Calculations on Cd at the Ti position in LiNbO3-type zinc metatitanate (site fraction 1/8) with PBEsol yield a substitution energy E<sub>sub</sub> of 9.4 eV.
With r²SCAN, we obtain for Sb substituting for P (next to 3 Hf, 1 Sc and 2 Y) in YScHf2P4 in P2/m (1 in 16) a substitution energy E<sub>sub</sub> of 2.1 eV.